Calculated properties

Crystal  Space group  Case  Theory  Remark  Calculated E_gap [eV]  observed
SrHfV2O8  C2/m  -  DFT-HSE06  -  4.61  -
As3HgMgPPb2  P1, triclinic  -  MGGAC  doubtful: the gap is so narrow that the bands may be crossed or inverted  0.11  -
CsCdTlCl6  P312  +0.75% biaxial strain in the (0001) plane  DFT-HSE06  -  3.44  -
3R-WS2  R3m  -  DD-r²SCANH  -  1.53  optical gap 2.07 eV (3R)
Zr3CuAu5Al3  Imm2  -  r²SCAN+rVV10  -  0.00  -
BiNbO6Pb2  R3, rhombohedral  -  rVV10  -  2.19  -
AlAs5Ga2Sc2  I-4m2, tetragonal  -  HISS  -  1.87  -
K2Mg2O7Si2  P-31m, trigonal  at 3 GPa  SCAN0  -  8.45  -